* amorphous SiO2 with 4.1 OH per nm², reaction O-H* + Hf(NEtMe)4 → O-Hf(NEtMe)3* + HNEtMe (Hf(NEtMe)4 = tetrakis(ethylmethylamido)hafnium) at a full inhibitor layer of acetic acid (bound by AcOH + OH* → C2H3O2* + H2O; 3.4 per nm²), less one molecule per cell,, 1.45 nm² cell: optB88-vdW//r2SCAN+rVV10 (remark: not checked against measurements; one patch of a glass that a learned potential made; the separated products may be too high; the slab has a lower form) reaction energy from the separated reactants to the separated products -1.70 eV
* Cl-terminated Ge(100)-(2×1), one Cl per dimer atom, etch step (*Ge)GeCl3 + *Ge-Cl → *Ge-*Ge + GeCl4(g), where the two that stay were already bonded before the step (GeCl4 leaving, with a neighbour's Cl; once the site has reacted with 2 HCl), 1.28 nm² supercell: r2SCAN+rVV10 (remark: this method missed its lab check on desorption; includes the strain of a crowded layer) ΔE$_{rxn}$ (to separated products) 1.12 eV, energy of the desorbed gaseous product relative to its adsorbed state 0.28 eV
* cyclo[C(CH$_2$CH$_3$)(SiI$_2$)CHCHCHCH]* -> cyclo[C(CH$_2$CH$_3$)(SiI)CHCHCHCH]* + I* on Si-terminated NiSi$_2$(111): r2SCAN+rVV10//rev-vdW-DF2 (remark: not checked against measurements) energy change of the surface reaction, each species adsorbed on its own -0.57 eV
* H-terminated Si(100)-(2×1), one H per surface dimer atom, reaction Si-H* + TiBr4 → Si-Br* + TiHBr3, surface cell area 1.18 nm²: HSE06-D3(BJ)//r2SCAN+rVV10 with a ωB97M-V cluster correction (remark: not checked against measurements) E(adsorbed products) − E(separated reactants) 0.12 eV, reaction energy from the separated reactants to the separated products 0.66 eV, energy cost of desorbing the volatile by-product 0.54 eV
* H-covered Si0.25Ge0.75(001)-2×1, reaction H* + H* → H2(g) (recombinative desorption) at the two atoms of one dimer (Si-H and Si-H), 2.51 nm² cell: HSE06-D3(BJ)//r2SCAN+rVV10 with a ωB97M-V cluster correction (remark: not checked against measurements; one random arrangement of the alloy) reaction energy with products at infinite separation 2.27 eV, reaction energy, final state = products on the surface before desorption 2.20 eV, energy needed to release the adsorbed product into the gas phase 0.07 eV
* surface dissociation step CH$_3$CH$_2$CH$_2$C* + * → CH$_3$CH$_2$CHC* + H* on Al/Rh-terminated RhAl(110): rev-vdW-DF2 (remark: not checked against measurements) energy change of the surface reaction, each species adsorbed on its own -0.20 eV
* the reaction Ir(CO)2* → Ir(CO)* + CO* on Si-terminated IrSi(011) (axes b < a < c): RPBE//rev-vdW-DF2 (remark: this method puts whole depositions too far uphill) energy change of the surface reaction, each species adsorbed on its own 0.55 eV
* W(110) with 0.9 F per nm² on its terrace, etch step *WF4 + *F → WF5(g) (the W is an adatom, and takes F from the terrace), 1.13 nm² cell: RPBE//r2SCAN+rVV10 (remark: not checked against measurements) ΔE$_r$ for forming the adsorbed products, before they desorb 0.63 eV, ΔE$_r$ to the lowest-energy adsorbed product found 0.56 eV